DFT results

1. NbW$_{3}$O$_{8}$ in Pmmm: DFT-PBEsol D$_{calc}$ 9.62 g/cm³, formation energy with respect to competing phases 80 meV/atom, electronic density of states at the Fermi level N(E$_{F}$) 0.42 per eV per atom
2. Hf2VAu in Imm2: DFT-r2SCAN D$_{calc}$ 13.25 g/cm³, formation energy with respect to competing phases 94 meV/atom, cohesive energy 5.46 eV atom⁻¹, electronic density of states at the Fermi level N(E$_{F}$) 0.79 per eV per atom
3. Ca3TeSe2 in P-3m1: DFT-r2SCAN D$_{calc}$ 3.99 g/cm³, formation energy with respect to competing phases 18 meV/atom, cohesive energy 4.44 eV atom⁻¹
4. Ru3AlSb4 in R-3m: r2SCAN+rVV10 D$_{calc}$ 8.82 g/cm³, formation energy with respect to competing phases 263 meV/atom, cohesive energy 4.51 eV atom⁻¹, electronic density of states at the Fermi level N(E$_{F}$) 0.41 per eV per atom